We ran hybrid DFT (HSE06) on a germanium–copper defect pair (Ge_Si–Cu_i) in alpha-quartz silica (charge 0, spin 1/2, about C1 symmetry, nucleus: Cu with 2 O at 1.93 to 1.98 Å and 1 Ge at 2.33 Å, part of the defect and with the most spin) (remark: not checked against measurements; this charge is never the stable one) and found that its ⁶³Cu NQCC (eQV_zz/h) is 34.8 MHz and its ηQ is 0.53.
When Ga on Si's site next to interstitial H in 4H-SiC (space group P63mc) (4H polytype, charge -1, spin 1/2, on the quasi-cubic site of Si, about Cs symmetry, nucleus: Si with 4 C at 1.85 to 1.90 Å, 3.9 Å from the atom with the most spin, mean of 2 alike) is calculated with PBEsol on HSE06 geometries (remark: this charge is never the stable one), the Voronoi atomic spin population ρ is 0.019 electrons.
We ran r²SCAN+rVV10//rev-vdW-DF2 on the reaction Ir(acac)(CO)2* → Ir(acac)(CO)* + CO* on Ir(111) precovered with 5.0 C2H5 per nm² (1.61 nm² cell, acac: acetylacetonate) (remark: the same calculation in rev-vdW-DF2 missed its lab check on clean surfaces' barriers) and found that its ETS − EIS, with the adsorbed reactant as initial state is 0.21 eV, its Ea,app (from the gas-phase reactant) is -1.82 eV and its transition-state energy relative to that on the clean surface, both referenced to the gas phase is 1.39 eV.
We ran transition-state theory on RPBE with PBEsol's prefactor on F_1 on Zr(0001) (remark: the same calculation in r2SCAN+rVV10 missed its lab check on barriers; the program warned about an electronic state; the slab's magnetism may be an artefact) and found that its Γ_hop per path in the easiest direction at 25 °C is 1.3e+08 s⁻¹, its Γ_hop per path in the easiest direction at 100 °C is 1.1e+09 s⁻¹, its Γ_hop per path in the easiest direction at 250 °C is 1.2e+10 s⁻¹ and its Γ_hop per path in the easiest direction at 400 °C is 4.6e+10 s⁻¹.